DFT results

* cubic NbHfSrNaO6 (space group #216): hybrid DFT (HSE06) cell volume per atom 13 Å³/atom
* rhombohedral Al4Pt2Ti (space group #166): SevenNet-l3i5 (machine-learned potential) bulk modulus 142 GPa
* tetragonal GeMg4O5 (space group #139), pressurized to 10 GPa: DFT (r2SCAN) real refractive index (589 nm) 2.078, real refractive index (193 nm) 2.064, optical extinction coefficient at a wavelength of 193 nm 0.351
* La2Co2O5 (space group Pbam): DFT-PBEsol (remark: doubtful) cell volume per atom 12 Å³/atom
* tetragonal GaFeMo (space group #107): hybrid DFT (HSE06) (remark: doubtful) c13 183.3 GPa, c33 316.6 GPa, c44 140.3 GPa, Poisson's ratio (Hill) 0.295, isotropic aggregate V_P 6.302 km/s, v_t (polycrystal) 3.396 km/s
* orthorhombic La4SSe5 (space group #71): AM05 (remark: doubtful) m_h* (harmonic average over directions) 0.736 m₀
* orthorhombic SiCl2F3I (space group #64), pressurized to 1 GPa: rVV10 m_h* (harmonic average over directions) 1.206 m₀
* monoclinic Co2SiGe (space group #4): DFT-PBEsol isotropic shear modulus μ (Hill approximation) 105.0 GPa, aggregate Young's modulus Y (VRH) 270.3 GPa, Poisson's ratio (Hill) 0.287, isotropic aggregate V_P 6.591 km/s, v_t (polycrystal) 3.605 km/s, Debye temperature (elastic) 534.5 K
* C5FeO5 (space group C2/c): DFT (LDA) electron band mass 4.76 m₀
* tetragonal AgY5Se8 (space group #82): DFT-PBEsol cell volume per atom 22 Å³/atom
* monoclinic Ga3InP2As2 (space group #8): HSE06@PBE calculated smallest direct gap 1.431 eV
* tetragonal AlFeRe (space group #107): DFT-PBEsol crystal density 11.90 g/cc, ⟨d_NN⟩ 2.480 Å, a-axis lattice constant 2.769 Å, c lattice constant 9.793 Å, average of the 12 shortest interatomic distances from the Re site 2.651 Å
* orthorhombic SnPb3Se3Te (space group #38): DFT (r2SCAN) cell volume per atom 30 Å³/atom
* rhombohedral Co3Mo2 (space group #166): EAM (force field) isotropic shear modulus μ (Hill approximation) 51.82 GPa, aggregate Young's modulus Y (VRH) 140.3 GPa, c11 266.6 GPa, c12 118.8 GPa, c13 95.59 GPa, c33 287.1 GPa
* Hf3Ta2WN6 (space group P3m1): SevenNet-l3i5 (machine-learned potential) bulk modulus 298 GPa
* tetragonal NiCo6Ru (space group #123): DFT (r2SCAN) heat of formation 0.1 eV per atom
* Ca2Ti2O5 (space group P4/mmm): DFT (r2SCAN) c33 196.1 GPa, c44 54.92 GPa, Poisson's ratio (Hill) 0.287, isotropic aggregate V_P 8.139 km/s, v_t (polycrystal) 4.450 km/s, Debye temperature (elastic) 643.7 K
* monoclinic ZnCdCs4Ge2 (space group #12), ε_biax = +3% in the (001) plane, all other strains zero: r2SCANh calculated smallest direct gap 1.002 eV
* trigonal SnMoS2Te2 (space group #164): hybrid DFT (HSE06) calculated band-gap energy 0.0 eV
* tetragonal Ni7Fe2Mn5 (space group #123): mBEEF total magnetic moment per atom 2.2 μB/atom
* trigonal NbZrHf2S8 (space group #156), pressurized to 2 GPa: r2SCAN+D3(BJ) dilatation ΔV/V -4.690 %
* monoclinic ReSnS4 (space group #12), pressurized to 4 GPa: r2SCAN-L total magnetic moment per atom 0.1 μB/atom
* WPt2S4Te2 (space group C2/m): PET-OMat-S (machine-learned potential) heat of formation -0.2 eV per atom
* tetragonal AlGa2As3 (space group #119), (001) biaxial strain, ε = +2.4%: PET-OMat-S (machine-learned potential) cell volume per atom 24 Å³/atom